Calculated properties

crystal & symmetry & case & functional & remark & result & observed \\
\hline
KLaSn2O6 & Imm2, No. 44 & in the KLaTi2O6 lattice & RS-DDH & - & calculated VBM–CBM gap 5.45 eV & - \\
Ta4N3 & I4/mmm, No. 139 & +2.4% strain along [001], no Poisson relaxation & DFT (LDA) & - & density of states within about 0.2 eV of the Fermi energy 0.329 states/eV per atom; strain-induced change in total energy 13.77 meV per atom; stress along the uniaxial loading direction (positive for tension) 15.40 GPa & - \\
Ba2CN2Br2 & C2/m, No. 12 & biaxially strained by -1.5% in the (001) plane & r2SCAN+D4 & - & lowest zone-center optical phonon frequency (negative if imaginary) 60.61 cm⁻¹; average ε_∞ 3.212; orientationally averaged refractive index in the long-wavelength limit 1.792 & - \\
AlZn & Cm, No. 8 & - & DFT (r2SCAN) & - & density ρ 5.009 g cm⁻³; avg. NN distance r_NN 2.753 Å; unit cell dimension a 9.189 Å; lattice parameter b 2.783 Å; c-axis lattice parameter 7.876 Å; conventional unit cell angle β 114.2 ° & - \\
Nb3Au & Pm-3n & +1% biaxial strain in the (110) plane & DFT (PBEsol) & - & density of states within about 0.2 eV of the Fermi energy 1.401 states/eV per atom; strain-induced change in total energy 3.037 meV per atom; mean in-plane stress σ_∥ (positive = tensile) 2.764 GPa & - \\
In3AlAs3Bi & R3m, No. 160 & - & DFT (LDA) & - & formation enthalpy -0.14 eV atom⁻¹ & - \\
Pb3Cd2S5 & R-3m, No. 166 & - & hybrid DFT (HSE06) & - & calculated minimum direct band gap 1.468 eV; reciprocal of the direction-averaged inverse hole effective mass 0.544 m₀ & - \\
Mg2CdZnS4 & R3m, No. 160 & - & PBEsol+D3(BJ) & - & formation enthalpy -1.11 eV atom⁻¹ & - \\
PdGeS4 & P2/m, No. 10 & pressurized to 8 GPa & r2SCAN+rVV10 & - & longest Pd–neighbour distance in the first coordination sphere 2.355 Å; dilatation ΔV/V -13.65 % & - \\
ScWN3 & Pmc21, No. 26 & - & RPA@r2SCAN & - & formation enthalpy -0.86 eV atom⁻¹ & - \\
ZrCrAu8 & P4/m, No. 83 & - & DFT (PBEsol) & - & bulk modulus B 168 GPa & - \\
BiCuOTe & P4/nmm & - & WC & - & density of states within about 0.2 eV of the Fermi energy 0.118 states/eV per atom & - \\
Co2Ir2Sb4TeSe3 & P1, No. 1 & - & DFT (PBEsol) & doubtful & reciprocal of the direction-averaged inverse hole effective mass 0.325 m₀ & - \\
MgZnSeS & I41md, No. 109 & - & DFT (r2SCAN) & - & cell volume per atom 18.3 A^3/atom & - \\
beta-MoB & Cmcm & +1% biaxial strain in the (010) plane & DFT (r2SCAN) & - & lowest zone-center optical phonon frequency (negative if imaginary) 197.9 cm⁻¹ & - \\
fluorite-type SnO2 & - & - & RPA@r2SCAN & - & formation enthalpy -1.66 eV atom⁻¹ & SnO2 (rutile, P42/mnm): formation enthalpy = -138.8 kcal/mol \\